First-principles data

| Crystal | Symmetry | Case | observed | Method | Remark | Result |
|---|---|---|---|---|---|---|
| NbIr | Pnma | - | NbIr (phase not stated): band gap 0 eV (a metal, no gap) | vdW-DF | - | calculated bandgap energy 0.00 eV |
| CaAuInGa | C2/m | (100) surface, 10.4 Å film | - | BEEF-vdW | doubtful | density of states within about 0.2 eV of the Fermi energy 0.389 states/eV per atom |
| Mg<sub>2</sub>Rh<sub>3</sub>Ge<sub>2</sub> | R-3m | - | - | OFR2 | doubtful: it includes the strain energy of another functional's geometry | enthalpy of formation -0.53 eV atom⁻¹ |
| InAu<sub>2</sub>Sb | P-6m2 | (11-20) slab, 6.5 Å slab | - | HSE | - | calculated bandgap energy 0.00 eV |